- zinc-blende GaP, Cr_Ga, 1 × 10^20 defects per cm^3, each with charge -1 and 4 unpaired electrons, no phonon scattering by free carriers: PBEsol (partly with r2SCAN force constants) + T-matrix and Boltzmann transport (remark: the same calculation in r2SCAN missed its lab check on dopants that give free carriers; the defect's scattering is probably a little low; leaves out scattering by the defect's spin or reorientation; rough, as its electronic state depends on the k-points; sensitive to a small gap between the defect's levels) 300 K lattice thermal conductivity with phonon MFPs boundary-limited to 20 nm 5.98 W m-1 K-1, 300 K lattice thermal conductivity with phonon MFPs boundary-limited to 100 nm 11.2 W m-1 K-1, 300 K lattice thermal conductivity with phonon MFPs boundary-limited to 1000 nm 15.9 W m-1 K-1
- beta-Si3N4 (P63/m), B_Si-Mg_Si complex, charge 0, spin 1/2, about C1 symmetry, nucleus: N with 1 N at 1.44 Å and 3 Si at 1.88 to 2.03 Å, 1.44 Å from the atom with the most spin: DFT-HSE06 p-orbital spin population in the atom's PAW sphere 0.021 electrons
- inward diffusion of C at the stepped Rh(211) surface, 1.4 C atoms/nm², from its most stable site up to 2.15 Å deep to that 2.15 to 4.3 Å deep: BEEF-vdW on rescaled rev-vdW-DF2 geometries (remark: the same calculation in rev-vdW-DF2 missed its lab check) overall ΔE‡ (no ZPE correction) 1.85 eV
- amorphous gallium-zinc oxide (2:1 Ga:Zn), O atom (neighbours Ga at 1.89 Å (which has 4 O), Ga at 1.92 Å (4 O), Ga at 1.94 Å (4 O); 2.19 Å from the defect) at an O vacancy (charge +2; the missing O was bonded to 3 Ga; nearest metals Ga at 1.7 Å, Ga at 1.9 Å, Ga at 2.5 Å, Ga at 3.3 Å and Zn at 3.3 Å): HSE06 on r2SCAN geometries (remark: such values missed their lab check; a learned potential made the glass; includes a lasting rearrangement of the glass) electric quadrupole coupling constant C_Q of the O-17 nucleus 6.33 MHz, asymmetry η_Q of the quadrupole coupling tensor 0.33
- amorphous In-Zn oxide (In:Zn = 5:1), In atom (bonded to 5 O at 2.07 to 2.16 Å), defect-free, quenched sample 3: r2SCAN with semicore states (remark: such values missed their lab check, which had only other elements; a learned potential made the glass) C_Q (e²qQ/h) of ¹¹⁵In 275 MHz
- solid Fe(C8H7F3NOS)2(OtBu) (C8H7F3NOS has SMILES Cc1nc(C=C([O-])C(F)(F)F)sc1C), molecular crystal, space group P-1, Z = 2 in the primitive cell: PBE0-D4//rev-vdW-DF2 (remark: the same calculation in rev-vdW-DF2 missed its lab check on differences between like compounds; melting and decomposition are ignored; this method overstates metal-organics' vapor pressures, on average over tenfold; a very soft mode may overstate the entropy and pressure) log10 VP (Pa, 25 °C) -6.7, log10 VP (Pa, 175 °C) 2.3, log10 VP (Pa, 225 °C) 4.1, log10 VP (Pa, 275 °C) 5.5, temperature for a sublimation pressure of 1 Torr 444 K
- parallel-plate capacitor of wurtzite-type Al0.86B0.14N(0001) with both Mo(111) plates grounded, 8-cation-plane alloy film, zigzag-chain minority-cation order, Mo (bcc) strained to match, abrupt contacts, single-domain state: r2SCAN+rVV10 (remark: the same calculation in HSE06 missed its lab check) n-type Schottky barrier with polarisation pointing away from the interface 3.20 eV, n-type Schottky barrier with polarisation pointing towards the interface 2.38 eV, E_F − E_V at the interface that the polarisation points away from 1.85 eV, depth of the valence-band maximum below the electrode Fermi level (P toward the interface) 2.67 eV
- Hf0.5Zr0.5O2:Ba (Pca2₁, 3.12% cation-site substitution, 1.56% of O sites vacant for charge balance), biaxially strained (0%) (111) film, single Zr16Hf15BaO63 SQS, coherent polarization reversal, O-crossing path through Pbcm (cation planes traversed): r2SCAN+rVV10 (remark: not checked against measurements) polarization switching barrier 143.5 meV per formula unit, energy of the switched state relative to the initial state, with the dopant sites unchanged 0.7 meV per formula unit, P_s = ΔP/2 along the c axis 63.9 μC/cm2, out-of-plane P_s 37.2 μC/cm2
- Ni (Fm-3m), (465) face, off-cut from (111), not reconstructed: RPBE on rescaled PBEsol geometries (remark: not checked against measurements) E_vac − E_F 4.63 eV [measured: Ni (Fm-3m): work function 5.2 eV (typical value)]
- CaF2 (Fm-3m), Cl interstitial migration, path: the lowest for long-range travel, charge +1: DFT-r2SCAN (remark: it may have changed its form; not checked against measurements) minimum hopping barrier among orientations at ε_biaxial = +2% in the (001) plane 1.092 eV
- reaction AlH3(N(CH3)3)* → AlH3* + N(CH3)3* on Al/Co-terminated CoAl(110) precovered with 3.3 PF3 per nm², supercell area of 0.91 nm²: harmonic transition-state theory on optB88-vdW//rev-vdW-DF2 (remark: the same calculation in rev-vdW-DF2 missed its lab check on clean surfaces' barriers; no saddle, and the path may rise further; may be too fast, as any rise to the separated fragments isn't counted) log10 k_fwd (s⁻¹) at 200 °C 4.0, log10 k_fwd (s⁻¹) at 300 °C 5.9, log10 k_fwd (s⁻¹) at 400 °C 7.2, log10 of the reactive uptake coefficient at 300 °C, excluding site blocking by the layer 0.0
- interfacial N dangling bond backed by three Ga, with F added, in SiO2 on the polar faces of GaN, distance from interface 2 1.1 Å, within GaN, (000-1) N-face in contact with SiO2: HISS (remark: one site in one model; the site was built around H, so may be tight; a lower structure may be missing; not checked against measurements) energy change upon passivation, with atoms supplied by or released as F2 molecules and the Fermi energy at the center of the GaN bandgap (negative when exothermic) -1.48 eV, passivation energy ΔE_pass with HF as precursor and 1/2 H2 as by-product (negative = exothermic), E_F at midgap of GaN 1.56 eV
- reaction Ru(dmpd)2* + H* → Ru(dmpd)* + Hdmpd* on Ru(0001), Hdmpd: 2,4-dimethyl-1,3-pentadiene, dmpd: 2,4-dimethylpentadienyl: rev-vdW-DF2 (remark: this method puts whole depositions too far uphill) energy of reaction with all species adsorbed separately -2.46 eV
- w-AlN, Hf_Al-Y_Al complex, charge 0, spin 1/2, about C1 symmetry, nucleus: N with 2 Al at 1.82 to 1.84 Å, 1 Hf at 2.02 Å and 1 Y at 2.19 Å, 2.02 Å from the atom with the most spin: r2SCAN on HSE06 geometries C_Q(¹⁴N) 0.95 MHz, local spin population from Voronoi analysis 0.055 electrons
- amorphous indium-gallium oxide (1:5 In:Ga), O vacancy with one H 3.3 Å away (charge 0; as H on metal; the missing O was bonded to 3 Ga; the metals nearest to the vacant site are Ga at 1.4 Å, Ga at 1.8 Å, Ga at 2.2 Å, Ga at 3.2 Å and Ga at 3.6 Å): DFT-HSE06 (remark: not checked against measurements; a learned potential made the glass) excess energy over the mean of the next higher and next lower charge states (positive means never the ground state) 1.52 eV
- InAlP2 (P-4m2), Co_i: DFT-HSE06 nearest-neighbor Co-P distance (charge state +2) 2.37 Å, nearest-neighbor Co-P distance (charge state +1) 2.33 Å, nearest-neighbor Co-P distance (charge state 0) 2.28 Å
- Ge4Se3S (P-1), Pt_i, atomically ordered alloy: DFT-HSE06 (remark: a lower state may be missing; a further charge may be stable; a charge may not be stable; this method missed its lab check) highest thermodynamically stable charge state 2 e, lowest stable defect charge state 0.00 e
- Al7BN8 (Cm), Re_Al, ordered compound, not a random alloy, Wyckoff site 4b, 4 × N at d_avg = 1.90 Å: r2SCAN with HSE06 band edges highest thermodynamically stable charge state 4 e
- the reaction Mo((CH3)3CN)2(N(CH3)2)2* → Mo((CH3)3CN)2(N(CH3)2)* + N(CH3)2* on Si-terminated tetragonal MoSi2(112) precovered with 2.4 N(CH3)2 per nm², 1.65 nm² cell: RPBE//rev-vdW-DF2 (remark: the surface itself rearranges; the layer rearranges into a higher form than its reference, and a lower one may exist) transition-state level on the energy profile, with the gas-phase reactant as zero 3.16 eV
- Bi at the fcc Cu Σ7 (321)[-111] symmetric tilt GB, areal solute density 1/0.96 nm⁻²: DFT-r2SCAN (remark: this method missed its lab check) E_seg,min (from a bulk Cu substitutional site, negative if bound) -1.23 eV
- TiO2 in non-crystalline form, reaction Ti-O + H2S → Ti-SH + H-O of one molecule with one Ti-O bond, single reaction site chosen for low E_TS and low E_product, 2.08 Å bond, first shell of attacked Ti: 5 O, of leaving O: 2 Ti, θ(Ti–O–Ti) = 143°: r2SCAN+rVV10 (remark: a learned potential made the glass; the attacked bond doesn't fully break) calculated E_g(Γ) at the transition state 2.22 eV, calculated supercell band gap at Γ in the product state 2.09 eV
- hexagonal Laves phase YOs2: DFT-r2SCAN (remark: not checked against measurements; the lattice has imaginary phonons at 295 K in one or more functionals) Y s contribution to the projected density of states at the Fermi level 2 %, PDOS_Y-d(E_F)/ΣPDOS(E_F) 14 %, Os s contribution to the projected density of states at the Fermi level 2 %, Os p-state weight in the summed PDOS at E_F 3 %, PDOS_Os-d(E_F)/ΣPDOS(E_F) 80 %
- reaction IrCp(CO)2* → Ir(cyclo[CCHCHCHCH])(CO)2* + H* on Ir(111) precovered with 5.0 O per nm², supercell area of 1.61 nm²: rev-vdW-DF2 C–H distance in the transition state, breaking bond 1.47 Å, abs(ν_imag) at the TS, rigid slab 683 1/cm, Bader charge on the adsorbate in the transition state (net) 0.00 e, ZPVE correction to the forward barrier height -0.13 eV
- [Ba(C2H4NO2)(H2O)8]⁺(aq), capped square antiprismatic, singlet, ligand bound by 1 carboxyl O; ligand, in any protonation state: glycinate: ωB97M-V/SMD//B3LYP-D4 with no outer waters energy of the highest occupied molecular orbital -9.744 eV, LUMO level (possibly a diffuse orbital) 0.272 eV, Gibbs energy of solvation in a continuum solvent -352.5 kJ mol⁻¹, total dipole moment (COM origin) 16.18 D
- RuO2 (P42/mnm), rutile type, tensile loading in the [110] direction, transverse and shear stresses relaxed: DFT-r2SCAN (remark: run without spin, though a magnetic state lies lower at the highest stress; past the first instability in r2SCAN) lowest normal-mode frequency of a small supercell at tensile strain ε = 5% (centre-of-mass translations omitted, negative for an unstable mode) -3.73 THz, lowest normal-mode frequency of a small supercell at tensile strain ε = 6.2% (centre-of-mass translations omitted, negative for an unstable mode) -6.43 THz, lowest normal-mode frequency of a small supercell at tensile strain ε = 8.8% (centre-of-mass translations omitted, negative for an unstable mode) -7.17 THz
- uncovered (110) face of molybdenum, band of the bend of CH bonded to two C and two Mo (the 7th highest in wavenumber of 7 such; 3 modes per cell) at the reacting site before the step C5H5* + H* → CpH (earlier: CpH dissociates at a bond to H), 1.1 nm² surface cell: r2SCAN+rVV10 (remark: such values missed their lab check in r2SCAN+rVV10) intensity-weighted mean harmonic frequency 770 1/cm, harmonic frequency ω of the deuterated analog (D for H) 613 1/cm
- Si2N2O in non-crystalline form, reaction Si-N + H2S → Si-SH + H-N of one molecule with one Si-N bond, at one 1.75 Å bond picked as typical, with the attacked Si bonded to 1 O and 3 N, and the leaving N to 3 Si at angles of 87° and 134° to the bond, before the molecule comes: r2SCAN+rVV10 (remark: a learned potential made the glass) net atomic charge on the attacked Si (Bader) 3.13 e, Bader charge of the leaving nitrogen -2.26 e
- hydroxylated m-HfO2(-111) with 2.3 terminal and 2.3 bridging OH per nm², reaction OH* + MeOH → OMe* + H2O (surface group's replacement), cell area 1.31 nm²: transition-state theory on rev-vdW-DF2//r2SCAN+rVV10 (remark: not checked against measurements; the barrier may be largely the molecule's release from another site; the products lie above the transition state) log10 of the rate constant (s⁻¹) for reaction from the adsorbed state at 100 °C 7.6, log10 of the rate constant (s⁻¹) for reaction from the adsorbed state at 200 °C 8.6, log10 of the rate constant (s⁻¹) for reaction from the adsorbed state at 300 °C 9.3, log10 of the rate constant (s⁻¹) for reaction from the adsorbed state at 400 °C 9.8
- defect complex of an oxygen vacancy and an added hydrogen atom near the a-HfO2/a-SiO2 heterointerface (model 2), 0.3 Å deep in a-HfO2, measured from interface 1: DFT-HSE06 (remark: one site in one model; not checked against measurements) H dissociation energy to interstitial H 3.9 Å into a-SiO2, E_F at the CBM of a-HfO2 0.24 eV
- uncovered (0001) face of titanium, surface Ti atom (bonded to 2 H and 11 Ti; 0.3 Å below the adsorbate-free surface's top heavy atom) beside reacted SiMe3(NHSiMe3) (split into C6H12NSi2 (on Ti) and 7 × H (on Ti)), θ = 0.84 nm⁻²: r2SCAN ΔSCF on r2SCAN+rVV10 geometries (remark: its lab check passed, but had no case like this; other products may be lower) Ti 2p3/2 binding energy (referenced to the Fermi level, calibrated to one measured line) 453.29 eV, titanium 2p3/2 core-electron binding energy shift (ΔCEBE) from the same level in the substrate -0.43 eV, Ti 2p3/2 XPS shift due to initial-state effects, measured from the substrate's own peak -0.46 eV, core-hole screening contribution to the Ti 2p3/2 BE shift relative to the substrate signal 0.03 eV
- C in place of Si close to the boundary between the SiO2 film and the 4H-SiC(11-20) substrate, layer: amorphous SiO2, distance from interface 2: 2.0 Å, bonded atoms: 1 C + 3 O: DFT-HSE06 (remark: one site in one model) total spin moment in charge state 0 0.00 Bohr magnetons, length of the shortest bond formed by the C atom, with O, charge state 0 1.280 Å, q_IAO(C), charge state 0 0.81 e
- β-Ga2O3 (C2/m), Cl on O's site next to Li on Ga's site, charge 0, spin 1/2, on the Ga site with 4 O at a mean 1.84 Å and the O site with 3 Ga at a mean 1.91 Å, about C1 symmetry, nucleus: Ga with 4 O at 1.83 to 1.86 Å, 3.28 Å from the atom with the most spin: DFT-HSE06 (remark: the isotropic part lacks core polarization) gallium-69 contact hyperfine constant -19.1 MHz, ⁶⁹Ga anisotropic hyperfine parameter b (A∥ = a + 2b) 0.47 MHz